{"compound": "amorphous multicomponent oxide with In, Ga and Zn cations in a mole ratio of 3:1:1", "system": "O atom (bonded to 1 In, 1 Ga and 1 Zn; to 1 In and 2 Ga without the defect; 2.32 Å from the defect) at an O vacancy (charge +2; the missing O was bonded to 2 In, 1 Ga and 1 Zn; nearest metals Zn at 2.1 Å, In at 2.5 Å, In at 2.5 Å, Ga at 2.7 Å and In at 3.5 Å)", "method": "r2SCAN meta-GGA", "remark": "such values missed their lab check; a learned potential made the glass; includes a lasting rearrangement of the glass", "NQCC C_Q for ¹⁷O [MHz]": 4.74, "asymmetry parameter η of the electric field gradient tensor": 0.76}
{"compound": "amorphous multicomponent oxide with In, Ga and Zn cations in a mole ratio of 5:1:6", "system": "O atom (bonded to 2 In and 1 Zn; 2.90 Å from the defect) at interstitial H (charge +1; as a hydroxyl; nearest metals Zn at 2.3 Å, Zn at 2.5 Å, In at 2.5 Å, In at 2.7 Å and In at 2.9 Å)", "method": "HSE06 on r2SCAN geometries", "remark": "such values missed their lab check; a learned potential made the glass", "NQCC C_Q for ¹⁷O [MHz]": 5.33}
{"compound": "amorphous InGaZnO4", "system": "O atom (bonded to 1 In, 1 Ga and 1 Zn; 1.75 Å from the defect) at an O vacancy holding two H (charge 0; as one H on metal and a hydroxyl; the missing O was bonded to 3 In; nearest metals In at 2.0 Å, In at 2.1 Å, In at 2.3 Å, Zn at 3.0 Å and Zn at 3.2 Å)", "method": "HSE06 on r2SCAN geometries", "remark": "such values missed their lab check; a learned potential made the glass; it may ionize in a larger cell; includes a lasting rearrangement of the glass", "NQCC C_Q for ¹⁷O [MHz]": 4.11}
{"compound": "amorphous multicomponent oxide with In, Ga and Zn cations in a mole ratio of 4:2:3", "system": "O atom (bonded to 1 In, 1 Ga and 2 Zn at 1.88 to 2.18 Å), pristine structure from quench run 5", "method": "HSE06 on r2SCAN geometries", "remark": "such values missed their lab check; a learned potential made the glass", "NQCC C_Q for ¹⁷O [MHz]": -2.90}
{"compound": "non-crystalline In-Zn oxide of metal composition In:Zn = 2:1", "system": "O atom (bonded to 2 In and 2 Zn at 1.92 to 2.39 Å), pristine structure from quench run 1", "method": "HSE06 on r2SCAN geometries", "remark": "such values missed their lab check; a learned potential made the glass", "NQCC C_Q for ¹⁷O [MHz]": 1.52}
{"compound": "non-crystalline In-Zn oxide of metal composition In:Zn = 1:5", "system": "O atom (bonded to 1 In and 3 Zn at 1.94 to 2.20 Å), pristine structure from quench run 2", "method": "r2SCAN with semicore states", "remark": "such values missed their lab check; a learned potential made the glass; the sign means little, as η is near 1", "NQCC C_Q for ¹⁷O [MHz]": 1.79}
{"compound": "amorphous multicomponent oxide with In, Ga and Zn cations in a mole ratio of 1:3:2", "system": "O atom (bonded to 2 Ga and 1 Zn; 3.35 Å from the defect) at an O vacancy holding two H (charge +2; as one H on metal and a hydroxyl; the missing O was bonded to 1 Ga and 3 Zn; nearest metals Ga at 1.7 Å, Zn at 2.1 Å, Zn at 2.2 Å, Zn at 2.7 Å and Ga at 3.0 Å)", "method": "LAK on r2SCAN geometries", "remark": "such values missed their lab check; a learned potential made the glass; includes a lasting rearrangement of the glass", "NQCC C_Q for ¹⁷O [MHz]": 4.92}
{"compound": "non-crystalline In-Ga oxide of metal composition In:Ga = 1:1", "system": "O atom (bonded to 3 In and 1 Ga; 3.32 Å from the defect) at an O vacancy (charge 0; the missing O was bonded to 1 In and 2 Ga; nearest metals Ga at 1.7 Å, Ga at 1.7 Å, In at 2.5 Å, In at 2.9 Å and Ga at 3.2 Å)", "method": "r2SCAN meta-GGA", "remark": "such values missed their lab check; a learned potential made the glass", "NQCC C_Q for ¹⁷O [MHz]": -2.92, "asymmetry parameter η of the electric field gradient tensor": 0.89}